Calculated properties

2×1 reconstruction of Ge(100) with one H at each end of every dimer, ordered monolayer of the alkene C8H3F5 (Ge-H* + R-CH=CH2 → Ge-CH2CH2R*, R = pentafluorophenyl), 3.13 molecules per nm², 2 per cell by r2SCAN+rVV10 on rev-vdW-DF2 geometries (remark: this kind of calculation missed its lab check; such changes were mostly too negative) -> work function shift ΔΦ on coating (vacuum-level step, excluding band bending) 0.59 eV
bare Rh(111), ordered monolayer of the phosphonic acid C12H24F3O3P (R-PO(OH)2 → RPO3H* + ½ H2, R = 12,12,12-trifluorododecyl), 4.6 molecules per nm², 2 per cell by optB88-vdW on rev-vdW-DF2 geometries (remark: this kind of calculation missed its lab check; such changes were mostly too negative; noisy by about 0.05 eV) -> overlayer-induced change in work function ΔW -0.14 eV
bare rutile SnO2(110), ordered monolayer of the sulfonic acid C12H26O3S (R-SO3H → RSO3* + H*, R = dodecyl, H* on a surface anion), 3.11 molecules per nm², 2 per cell by rev-vdW-DF2 (remark: this kind of calculation missed its lab check; sensitive to the slab's thickness; such changes were mostly too negative) -> work function shift ΔΦ on coating (vacuum-level step, excluding band bending) -1.49 eV
pristine (11̄02) face of the α polymorph of Al₂O₃, ordered monolayer of the sulfonic acid C12H26O3S (R-SO3H → RSO3* + H*, R = dodecyl, H* on a surface anion), 2.74 molecules per nm², 2 per cell by r2SCAN+rVV10 on rev-vdW-DF2 geometries (remark: this kind of calculation missed its lab check; such changes were mostly too negative) -> work function shift ΔΦ on coating (vacuum-level step, excluding band bending) -0.69 eV
bare RuAl(110), ordered monolayer of the alkyne C10H18 (R-C≡CH → RCC* + ½ H2, R = octyl), 3.99 molecules per nm², 1 per cell by BEEF-vdW on rev-vdW-DF2 geometries (remark: this kind of calculation missed its lab check; r2SCAN+rVV10's magnetism here may be an artefact; such changes were mostly too negative) -> overlayer-induced change in work function ΔW -0.65 eV
bare Pt(111), ordered monolayer of the carboxylic acid C3H6O2 (R-COOH → RCOO* + ½ H2, R = ethyl), 5 molecules per nm², 1 per cell by optB88-vdW on rev-vdW-DF2 geometries (remark: this kind of calculation missed its lab check; such changes were mostly too negative; noisy by about 0.05 eV) -> overlayer-induced change in work function ΔW -2.14 eV
pristine Ni(111), ordered monolayer of the thiol C11H22S (R-SH → RS* + ½ H2, R = undec-10-enyl), 5.5 molecules per nm², 2 per cell by BEEF-vdW on rev-vdW-DF2 geometries (remark: this kind of calculation missed its lab check; such changes were mostly too negative) -> overlayer-induced change in work function ΔW -1.25 eV
bare monoclinic HfO2(001), ordered monolayer of the carboxylic acid C12H25NO2 (R-COOH → RCOO* + H*, R = 11-aminoundecyl, H* on a surface anion), 2.53 molecules per nm², 2 per cell by BEEF-vdW on rev-vdW-DF2 geometries (remark: this kind of calculation missed its lab check; such changes were mostly too negative; the surface may rebuild to a lower form; includes a rearrangement of the surface) -> work function shift ΔΦ on coating (vacuum-level step, excluding band bending) -1.38 eV
clean MgO(100), ordered monolayer of the sulfonic acid C6H6O3S (R-SO3H → RSO3* + H*, R = phenyl, H* on a surface anion), 4.55 molecules per nm², 2 per cell by optB88-vdW on rev-vdW-DF2 geometries (remark: this kind of calculation missed its lab check; such changes were mostly too negative) -> work function shift ΔΦ on coating (vacuum-level step, excluding band bending) 0.12 eV
bare wurtzite ZnO(10-10), ordered monolayer of the phosphonic acid C11H26NO3P (R-PO(OH)2 → RPO3H* + H*, R = 11-aminoundecyl, H* on a surface anion), 3.98 molecules per nm², 2 per cell by r2SCAN+rVV10 on rev-vdW-DF2 geometries (remark: this kind of calculation missed its lab check; such changes were mostly too negative; a proton has passed between the heads, so the equation gives their average form) -> work function shift ΔΦ on coating (vacuum-level step, excluding band bending) -0.77 eV
Si(110):H (1 H per topmost Si), ordered monolayer of the alkene C10H20 (Si-H* + R-CH=CH2 → Si-CH2CH2R*, R = octyl), 4.79 molecules per nm², 2 per cell by r2SCAN+rVV10 on rev-vdW-DF2 geometries (remark: this kind of calculation missed its lab check; such changes were mostly too negative) -> work function shift ΔΦ on coating (vacuum-level step, excluding band bending) -0.75 eV
β-Si₃N₄(0001) with OH at 6.0 × 10¹⁴ cm⁻² and NH at 6.0 × 10¹⁴ cm⁻², ordered monolayer of the silanetriol C11H24O3Si (O-H* + R-Si(OH)3 → O-Si(OH)2R* + H2O, R = undec-10-enyl), 4 molecules per nm², 2 per cell by BEEF-vdW on rev-vdW-DF2 geometries (remark: this kind of calculation missed its lab check; such changes were mostly too negative; the silanes aren't cross-linked) -> work function shift ΔΦ on coating (vacuum-level step, excluding band bending) -1.21 eV
bare tetragonal SrTiO3(001), SrO-ended, ordered monolayer of the thiol C6H6S (R-SH → RS* + H*, R = phenyl, H* on a surface anion), 4.95 molecules per nm², 3 per cell by rev-vdW-DF2 (remark: this kind of calculation missed its lab check; such changes were mostly too negative; protons moved, so the layer isn't quite the equation's product) -> work function shift ΔΦ on coating (vacuum-level step, excluding band bending) 2.26 eV
bare Pd(111), ordered monolayer of the phosphonic acid C12H27O3P (R-PO(OH)2 → RPO3H* + ½ H2, R = dodecyl), 3.81 molecules per nm², 1 per cell by r2SCAN+rVV10 on rev-vdW-DF2 geometries (remark: this kind of calculation missed its lab check; r2SCAN+rVV10's magnetism here may be an artefact; such changes were mostly too negative) -> overlayer-induced change in work function ΔW -1.09 eV
pristine Ru(0001), ordered monolayer of the carboxylic acid C12H22O2 (R-COOH → RCOO* + ½ H2, R = undec-10-enyl), 3.97 molecules per nm², 1 per cell by rev-vdW-DF2 (remark: this kind of calculation missed its lab check; such changes were mostly too negative) -> overlayer-induced change in work function ΔW -1.40 eV
pristine Al(111), ordered monolayer of the carboxylic acid C7H6O2 (R-COOH → RCOO* + ½ H2, R = phenyl), 4.15 molecules per nm², 2 per cell by rev-vdW-DF2 (remark: this kind of calculation missed its lab check; such changes were mostly too negative; a thicker slab binds a little more weakly) -> overlayer-induced change in work function ΔW -1.55 eV
pristine Cu(100), ordered monolayer of the sulfonic acid C6H6O3S (R-SO3H → RSO3* + ½ H2, R = phenyl), 4.51 molecules per nm², 2 per cell by BEEF-vdW on rev-vdW-DF2 geometries (remark: this kind of calculation missed its lab check; such changes were mostly too negative) -> overlayer-induced change in work function ΔW -1.80 eV
rutile TiO₂, clean (110) surface, ordered monolayer of the carboxylic acid C13H23F3O2 (R-COOH → RCOO* + H*, R = 12,12,12-trifluorododecyl, H* on a surface anion), 2.61 molecules per nm², 1 per cell by optB88-vdW on rev-vdW-DF2 geometries (remark: this kind of calculation missed its lab check; sensitive to the slab's thickness; such changes were mostly too negative) -> work function shift ΔΦ on coating (vacuum-level step, excluding band bending) -0.34 eV
clean h-La₂O₃(0001) surface, ordered monolayer of the sulfonic acid C8H18O3S (R-SO3H → RSO3* + H*, R = octyl, H* on a surface anion), 2.99 molecules per nm², 2 per cell by r2SCAN+rVV10 on rev-vdW-DF2 geometries (remark: this kind of calculation missed its lab check; such changes were mostly too negative; includes a rearrangement of the surface) -> work function shift ΔΦ on coating (vacuum-level step, excluding band bending) -0.31 eV
bare NiAl(110), ordered monolayer of the alkyne C14H26 (R-C≡CH → RCC* + ½ H2, R = dodecyl), 3.46 molecules per nm², 2 per cell by BEEF-vdW on rev-vdW-DF2 geometries (remark: this kind of calculation missed its lab check; such changes were mostly too negative) -> overlayer-induced change in work function ΔW -1.31 eV
bare rutile GeO2(110), ordered monolayer of the alcohol C12H26O (R-OH → RO* + H*, R = dodecyl, H* on a surface anion), 4.2 molecules per nm², 3 per cell by rev-vdW-DF2 (remark: this kind of calculation missed its lab check; sensitive to the slab's thickness; such changes were mostly too negative; protons moved, so the layer isn't quite the equation's product) -> work function shift ΔΦ on coating (vacuum-level step, excluding band bending) -2.23 eV
clean AlN(101̄0), ordered monolayer of the phosphonic acid C4H11O3P (R-PO(OH)2 → RPO3H* + H*, R = butyl, H* on a surface anion), 2.59 molecules per nm², 2 per cell by r2SCAN+rVV10 on rev-vdW-DF2 geometries (remark: this kind of calculation missed its lab check; such changes were mostly too negative; protons moved, so the layer isn't quite the equation's product) -> work function shift ΔΦ on coating (vacuum-level step, excluding band bending) 1.04 eV
pristine W(110), ordered monolayer of the phosphonic acid C11H26NO3P (R-PO(OH)2 → RPO3H* + ½ H2, R = 11-aminoundecyl), 4.04 molecules per nm², 2 per cell by optB88-vdW on rev-vdW-DF2 geometries (remark: this kind of calculation missed its lab check; such changes were mostly too negative; noisy by about 0.05 eV; its size may be too small, as electrons can leak through the layer) -> overlayer-induced change in work function ΔW -3.55 eV
pristine Co(0001), ordered monolayer of the thiol C12H26S (R-SH → RS* + ½ H2, R = dodecyl), 3.81 molecules per nm², 1 per cell by r2SCAN+rVV10 on rev-vdW-DF2 geometries (remark: this kind of calculation missed its lab check; such changes were mostly too negative) -> overlayer-induced change in work function ΔW -1.88 eV